Computed values

With phonons alone in r2SCAN, at 300 K, we obtain for PtAl5 in I4/mcm an electron λ_mfp (300 K, r2SCAN) of 13.6 nm.
With r2SCAN meta-GGA, we obtain for PtAu in P4/nmm a cell volume per atom of 16.4 Å³/atom.
With r2SCAN+rVV10, averaged at 300 K, we obtain for LiCrSn2Se6 in P-31m a mean hole effective mass mh* of 0.98 m_0.
Calculations on Sc4SnN3 in P3m1 with DFT (PBE) yield a magnetic moment of 0.00 μB per atom.
Calculations on gallium(II) sulfide in C2/m (gap: HSE06, wavelength: 589, thickness: 500) with an independent-particle absorption spectrum (r2SCAN+rVV10, shifted to HSE06's gap) yield a calculated absorption onset relative to the band gap of 0.32 eV, a polarization anisotropy of the absorption onset of 1.01 eV, an absorption coefficient at 589 nm of 0.00 per μm, a theoretical maximum solar cell efficiency for a film 500 nm thick of 3.7 %, an index of refraction at 589 nm of 2.58 and a birefringence (λ = 589 nm) of 0.267. Experiment gives GaS (P63/mmc) a refractive index of 2.715 (at 633 nm).
With r2SCAN meta-GGA, we obtain for Y3Sc3ReTe2 in P-62m a √⟨v_F²⟩ of 2.17 10⁵ m/s and a largest plasma frequency divided by the smallest of 1.21.
With DD-r2SCANH with spin-orbit coupling, we obtain for LuScAl2O6 in P-3m1 a calculated energy gap of 7.07 eV.
Calculations on Zn2InSi2As5 in C2221 with HSE06 hybrid DFT yield a calculated energy gap of 1.71 eV.
With r2SCAN meta-GGA, we obtain for KFeZnAs2 in I-4m2 a min(E_non-FM) − EFM of -388 meV per magnetic atom.
Calculations on Sc2Se2S in R-3m with r2SCAN+rVV10 yield a cell volume per atom of 22.9 Å³/atom.
With DFT (PBEsol), we obtain for La5Ru2Bi in I4/mcm a minimum plasma energy ħω_p over all directions of 2.00 eV, a free-carrier plasma frequency along the direction where it is highest of 2.40 eV, a √⟨v_F²⟩ of 2.32 10⁵ m/s, a resistivity–mean free path product of 24.2 10⁻¹⁶ Ω m², a minimum ρλ over the transport axes of 22.2 10⁻¹⁶ Ω m² and a resistivity scaling figure of merit ρ0 × λ (worst axis) of 29.3 10⁻¹⁶ Ω m².
With r2SCAN with independent particles and HSE06's gap, where absorption reaches 1 per μm, we obtain for In2W2O7 in P-1 (remark: by direct transitions alone, 0.11 eV above the indirect gap) an absorption onset (α = 1 μm⁻¹) of 1.79 eV.
Calculations on YRu2B2C in I4/mmm with DFT (PBE) yield a cell volume per atom of 12.5 Å³/atom.
With Boltzmann equation in r2SCAN, we obtain for orthorhombic lanthanum rhodate a direction-averaged lattice contribution to the thermal conductivity at room temperature from Boltzmann transport theory at the r2SCAN level of 6.14 W m-1 K-1, an anisotropy factor κ_lat(max)/κ_lat(min) at room temperature from the BTE with the r2SCAN meta-GGA of 1.09 and a lowest directional κL at room temperature (r2SCAN, phonon BTE) of 5.87 W m-1 K-1. Experiment gives it a thermal conductivity of 1.5 W/(m K) (GdFeO3 type, polycrystal, 300 K).
Calculations on PbZn(BO3)Br in P3 with r2SCAN meta-GGA yield a density of 4.96 g/cm³, a decomposition energy ΔEd (compound minus competing phases) of 15 meV atom⁻¹ and an atomization energy per atom of 4.74 eV per atom.
With r2SCAN meta-GGA, we obtain for trinickel phosphide in R3 a density of 7.97 g/cm³, an atomization energy per atom of 4.66 eV per atom and a DOS at EF of 0.482 per eV per atom. When Ni3P (I-4) is measured, the density is 7.833 g/cm³ (x-ray).
With r2SCAN meta-GGA, we obtain for zirconium silicon telluride in P4/nmm a lowest principal value of ρe-ph at room temperature from the r2SCAN functional of 13.15 μΩ-cm, a resistivity ratio of the least conductive to the most conductive direction at the r2SCAN level of 12.61, an electrical resistivity due to phonon scattering at 77 K, calculated with Ziman's formula and the r2SCAN functional of 2.03 μΩ-cm, a phonon-limited temperature coefficient of resistivity α (r2SCAN, 300 K) of 0.394 % per K, a Drude momentum relaxation time at room temperature calculated with r²SCAN of 21.1 fs and a r2SCAN plasma frequency of 3.50 eV.
Calculations on Ti3Mo3Ge2 in R32 with r2SCAN+rVV10 yield a free-carrier plasma frequency along the direction where it is highest of 2.57 eV.
Calculations on CaHf7As8 in Fm-3m with r2SCAN meta-GGA yield a formation enthalpy of -1.13 eV per atom.
With Boltzmann equation in r2SCAN, we obtain for lithium antimonate in Pnna a direction-averaged lattice contribution to the thermal conductivity at room temperature from Boltzmann transport theory at the r2SCAN level of 5.13 W m-1 K-1.
With DFT (PBE), we obtain for yttrium platinum borocarbide in I4/mmm a formation enthalpy of -0.61 eV per atom.
Calculations on ThTeO5 in C2/c with r2SCAN meta-GGA yield a conduction-band density of states effective mass of 0.52 m_0, a minimum directional electron effective mass of 0.41 m_0, a largest principal value of the conduction-band effective mass tensor of 0.76 m_0, an energy separation to the next conduction band at the CBM of 1.80 eV, a density of states effective mass of holes mdh of 2.90 m_0 and a mh* along the lightest direction of 1.81 m_0.
With r2SCAN, from the optical spectrum, we obtain for SrTl in Pm-3m a Drude plasma frequency of 5.77 eV.
With r2SCAN meta-GGA, we obtain for NaBiTi2O6 in R3 a density of 5.99 g/cm³, a decomposition energy ΔEd (compound minus competing phases) of 12 meV atom⁻¹ and an atomization energy per atom of 5.62 eV per atom. Experimentally, Na0.5Bi0.5TiO3 (alloy, rhombohedral perovskite, R3c) has a density of 6.01 g/cm³ (ceramic, X-ray density, powder XRD Rietveld).